chalcopyrite ZnSnAs2 (space group I-42d), +1% biaxial strain in the (001) plane, other dimensions held
functional: rSCAN
calculated smallest direct gap: 0.149 eV
measured: unstrained ZnSnAs2 (I-42d): band gap = 0.7 eV

Na2ZnGeSeS3 (space group Cm), on the lattice of Na2ZnSnSeS3
functional: DFT-PBEsol
calculated smallest direct gap: 1.100 eV

rhombohedral S₂Sb₂Te (space group R-3m), (0001) plane strained biaxially by +1.5%, remaining dimensions unchanged
functional: DD-r2SCANH
calculated smallest direct gap: 1.129 eV

rhombohedral Al₅In₂Sb₇ (space group R3m), keeping the In₂Ga₅Sb₇ lattice
functional: DFT-HSE06
calculated smallest direct gap: 1.232 eV